[B1WC] cubic Co1 H6 Rb3 (space group Fm3̄m, No. 225): onset of the high-absorption region (α ≥ 10/μm) = 5.665 eV, optical reflectivity at a wavelength of 589 nm = 8.095 %, index of refraction at 589 nm = 1.795, k at 589 nm = 0.000, index of refraction at 193 nm = 2.232, k at 193 nm = 1.516
[HSE12s] HfPtS3Te (space group P3m1): onset of the high-absorption region (α ≥ 10/μm) = 1.843 eV, optical reflectivity at a wavelength of 589 nm = 42.54 %, index of refraction at 589 nm = 4.204, k at 589 nm = 1.477, index of refraction at 193 nm = 2.708, k at 193 nm = 1.722
[r2SCAN meta-GGA] tetragonal In1 P1 Pd2 Zr2 (space group I4̄2d, No. 122): onset of the high-absorption region (α ≥ 10/μm) = 1.351 eV, optical reflectivity at a wavelength of 589 nm = 49.95 %, index of refraction at 589 nm = 4.815, k at 589 nm = 2.160, index of refraction at 193 nm = 1.890, k at 193 nm = 2.344
[HSE12] BaBF5 (space group Pmn21): onset of the high-absorption region (α ≥ 10/μm) = 11.24 eV, optical reflectivity at a wavelength of 589 nm = 3.094 %, index of refraction at 589 nm = 1.427, k at 589 nm = 0.000, index of refraction at 193 nm = 1.481, k at 193 nm = 0.000
[HSE12s] K2H4CoS2O10 (space group P-1): onset of the high-absorption region (α ≥ 10/μm) = 6.650 eV, optical reflectivity at a wavelength of 589 nm = 3.956 %, index of refraction at 589 nm = 1.497, k at 589 nm = 0.000, index of refraction at 193 nm = 1.628, k at 193 nm = 0.005
[HSE06 hybrid DFT] monoclinic ordered Si₁.₅Ge₀.₅C₃ (space group Cm, No. 8), uniaxial strain ε = +1.2% along [100]: onset of the high-absorption region (α ≥ 10/μm) = 4.262 eV, optical reflectivity at a wavelength of 589 nm = 22.00 %, index of refraction at 589 nm = 2.766, k at 589 nm = 0.020, index of refraction at 193 nm = 3.682, k at 193 nm = 1.106
[DFT (PBEsol)] hexagonal Mg3 S2 Se1 (space group P6₃mc, No. 186), external pressure of 2 GPa: onset of the high-absorption region (α ≥ 10/μm) = 4.400 eV, optical reflectivity at a wavelength of 589 nm = 15.58 %, index of refraction at 589 nm = 2.304, k at 589 nm = 0.000, index of refraction at 193 nm = 2.270, k at 193 nm = 1.685
[DD-PBE0] zircon-type lutetium orthophosphate (space group I4₁/amd, No. 141): onset of the high-absorption region (α ≥ 10/μm) = 9.736 eV, optical reflectivity at a wavelength of 589 nm = 6.629 %, index of refraction at 589 nm = 1.694, k at 589 nm = 0.000, index of refraction at 193 nm = 1.817, k at 193 nm = 0.000 [experiment: refractive index = 1.855 (at 589 nm, along c)]
[r2SCAN meta-GGA] orthorhombic Bi2 O6 Te1 (space group Aea2, No. 41): onset of the high-absorption region (α ≥ 10/μm) = 3.388 eV, optical reflectivity at a wavelength of 589 nm = 17.57 %, index of refraction at 589 nm = 2.444, k at 589 nm = 0.002, index of refraction at 193 nm = 2.441, k at 193 nm = 1.252
[PBE0-1/3] tetragonal As1 Au2 Ga1 Se4 (space group I4̄, No. 82), at the lattice parameters of Ag₂GaAsSe₄: onset of the high-absorption region (α ≥ 10/μm) = 2.527 eV, optical reflectivity at a wavelength of 589 nm = 33.82 %, index of refraction at 589 nm = 3.779, k at 589 nm = 0.000, index of refraction at 193 nm = 2.259, k at 193 nm = 1.299
[rev-vdW-DF2] tetragonal Ga5 H9 (space group I4mm, No. 107): onset of the high-absorption region (α ≥ 10/μm) = 2.710 eV, optical reflectivity at a wavelength of 589 nm = 18.33 %, index of refraction at 589 nm = 2.497, k at 589 nm = 0.001, index of refraction at 193 nm = 1.823, k at 193 nm = 1.519
[M11] NaCl-type magnesium telluride: onset of the high-absorption region (α ≥ 10/μm) = 8.120 eV, optical reflectivity at a wavelength of 589 nm = 12.89 %, index of refraction at 589 nm = 2.120, k at 589 nm = 0.000, index of refraction at 193 nm = 2.545, k at 193 nm = 0.000
[DFT (PBEsol)] CaNiF6 (space group R-3), +1.2% biaxial strain in the (11-20) plane: onset of the high-absorption region (α ≥ 10/μm) = 2.587 eV, optical reflectivity at a wavelength of 589 nm = 10.53 %, index of refraction at 589 nm = 1.950, k at 589 nm = 0.125, index of refraction at 193 nm = 0.699, k at 193 nm = 0.015
[RS-DDH] cubic Ba1 Cs1 P1 (space group F4̄3m, No. 216): onset of the high-absorption region (α ≥ 10/μm) = 2.171 eV, optical reflectivity at a wavelength of 589 nm = 27.54 %, index of refraction at 589 nm = 3.160, k at 589 nm = 0.372, index of refraction at 193 nm = 1.696, k at 193 nm = 1.638
[HSE06 hybrid DFT] tetragonal Al1 La2 O6 Sc1 (space group I4/m, No. 87), at the lattice parameters of La₂LuAlO₆: onset of the high-absorption region (α ≥ 10/μm) = 6.456 eV, optical reflectivity at a wavelength of 589 nm = 11.64 %, index of refraction at 589 nm = 2.035, k at 589 nm = 0.000, index of refraction at 193 nm = 2.806, k at 193 nm = 0.132
[DFT (PBEsol)] β-ytterbium borate: onset of the high-absorption region (α ≥ 10/μm) = 6.363 eV, optical reflectivity at a wavelength of 589 nm = 9.610 %, index of refraction at 589 nm = 1.899, k at 589 nm = 0.000, index of refraction at 193 nm = 2.539, k at 193 nm = 0.176 [experiment: YbBO3 (phase not stated): refractive index = 1.822 (at 589 nm, greatest principal value)]